Simulation summary

NaHg5 [Cmmm, orthorhombic] by r2SCAN meta-GGA => reflectance (450 nm) 65 %, reflectance (550 nm) 53 %, reflectance (633 nm) 50 %, reflectance (650 nm) 50 %
Zr4WZn3 [P4/mmm, tetragonal] by r2SCAN meta-GGA => plasma frequency 3.36 eV, rms Fermi velocity 3.70 ×10⁵ m/s, resistivity times mean free path 16.9 ×10⁻¹⁶ Ω m², lowest plasma frequency 2.37 eV, highest plasma frequency 3.75 eV, resistivity times mean free path along best axis 14.0 ×10⁻¹⁶ Ω m²
Li2MnSnCl6 [R3, rhombohedral] by HSE06 hybrid DFT => theoretical band gap 4.2 eV
Ag6Zn3Al2 [R-3m] by r2SCAN meta-GGA => resistivity times mean free path along worst axis 12.5 ×10⁻¹⁶ Ω m²
WMoTe3Se [P3m1, trigonal] by r2SCAN+rVV10 => theoretical band gap 0.4 eV
KLiRuCl6 [P-31c] by r2SCAN+rVV10 => energy above hull 48 meV/atom, cohesive energy 3.32 eV/atom, density 2.57 g/cm³
AgScF4 [P2_1/c, monoclinic] by r2SCAN meta-GGA => elastic constant (C44) 45.8 GPa, elastic constant (C55) 12.1 GPa, elastic constant (C66) 32.1 GPa, elastic constant (C15) 12.1 GPa, elastic constant (C25) 9.8 GPa, elastic constant (C35) 16.2 GPa
Y3Bi5O12 [I-43m, cubic] by r2SCAN meta-GGA => electrons per atom (filled shells, O 2p) 5.0, band centre from the valence band top (filled shells, O 2p) -1.95 eV